Simulation summary

amorphous oxide of In and Ga in the atomic ratio 1:1, In atom (neighbours O at 2.06, 2.10, 2.16 and 2.21 Å; H at 1.80 Å; nearest metal Ga at 3.14 Å; 1.8 Å from the defect) at an O vacancy holding two H (charge 0; as two H on metals; the missing O was bonded to 3 In and 1 Ga; nearest metals In at 1.9 Å, In at 2.1 Å, Ga at 2.4 Å, In at 2.5 Å and In at 3.9 Å) by HSE06 on r²SCAN geometries (remark: such values missed their lab check, which had only other elements; a learned potential made the glass) -> quadrupole coupling C_Q of ¹¹⁵In -187 MHz, field-gradient asymmetry η 0.60
amorphous In2O3 (a-In2O3), In atom (bonded to 5 O at 2.07 to 2.23 Å), defect-free, quenched sample 6 by LAK on r²SCAN geometries (remark: such values missed their lab check, which had only other elements; a learned potential made the glass; the sign means little, as η is near 1) -> quadrupole coupling C_Q of ¹¹⁵In 228 MHz
amorphous oxide of In and Ga in the atomic ratio 2:1, In atom (bonded to 6 O; 3.82 Å from the defect) at an O vacancy holding two H (charge 0; as two H on metals; the missing O was bonded to 1 In and 2 Ga; nearest metals Ga at 1.9 Å, Ga at 2.0 Å, In at 2.5 Å, In at 3.1 Å and In at 3.3 Å) by LAK on r²SCAN geometries (remark: such values missed their lab check, which had only other elements; a learned potential made the glass) -> quadrupole coupling C_Q of ¹¹⁵In -179 MHz
amorphous oxide of In and Zn in the atomic ratio 5:1, In atom (bonded to 5 O and 1 H; to 6 O without the defect; 2.12 Å from the defect) at an O vacancy holding one H (charge +1; as H on metal; the missing O was bonded to 3 In and 1 Zn; nearest metals In at 2.1 Å, In at 2.2 Å, In at 2.6 Å, Zn at 3.3 Å and In at 3.4 Å) by LAK on r²SCAN geometries (remark: such values missed their lab check, which had only other elements; a learned potential made the glass; the sign means little, as η is near 1) -> quadrupole coupling C_Q of ¹¹⁵In -218 MHz
amorphous In-Zn oxide (In:Zn = 1:1), In atom (bonded to 5 O and 1 H; to 5 O without the defect; 1.92 Å from the defect) at an O vacancy with one H 4.1 Å away (charge -1; as H on metal; the missing O was bonded to 2 In and 2 Zn; the metals nearest to the vacant site are Zn at 1.6 Å, In at 1.8 Å, In at 2.5 Å, In at 3.1 Å and Zn at 3.3 Å) by LAK on r²SCAN geometries (remark: such values missed their lab check, which had only other elements; a learned potential made the glass; metals trap two of the electrons, and in HSE06 such forms are almost never as stable as charge +1) -> quadrupole coupling C_Q of ¹¹⁵In -192 MHz
In-Ga-Zn oxide (amorphous, 10:1:1 metal atomic ratio), In atom (bonded to 5 O; 3.59 Å from the defect) at an O vacancy (charge +2; the missing O was bonded to 2 In and 1 Ga; nearest metals Ga at 1.3 Å, In at 2.4 Å, In at 2.5 Å, Zn at 2.9 Å and In at 3.3 Å) by HSE06 on r²SCAN geometries (remark: such values missed their lab check, which had only other elements; a learned potential made the glass; includes a lasting rearrangement of the glass) -> quadrupole coupling C_Q of ¹¹⁵In 207 MHz
amorphous oxide of In and Zn in the atomic ratio 2:1, In atom (bonded to 5 O; 3.55 Å from the defect) at interstitial H (charge -1; as a hydroxyl; nearest metals Zn at 2.4 Å, In at 2.8 Å, In at 2.9 Å, In at 3.0 Å and In at 3.1 Å) by LAK on r²SCAN geometries (remark: such values missed their lab check, which had only other elements; a learned potential made the glass; metals trap two of the electrons, and in HSE06 such forms are almost never as stable as charge +1) -> quadrupole coupling C_Q of ¹¹⁵In 319 MHz
amorphous In-Ga oxide (In:Ga = 1:2), In atom (bonded to 5 O; 2.91 Å from the defect) at an O vacancy (charge +2; the missing O was bonded to 2 In and 1 Ga; nearest metals Ga at 2.2 Å, In at 2.5 Å, Ga at 2.5 Å, In at 2.9 Å and In at 3.5 Å) by HSE06 on r²SCAN geometries (remark: such values missed their lab check, which had only other elements; a learned potential made the glass) -> quadrupole coupling C_Q of ¹¹⁵In 330 MHz